Computed values

We ran DFT-r2SCAN on amorphous Nb0.7Mg0.3O2.05 on GaN (remark: a learned potential made the glass) and found that its volumetric mass density of the gate dielectric is 3.75 g/cm^3 and its ε<sub>∞</sub> of the gate dielectric is 3.60.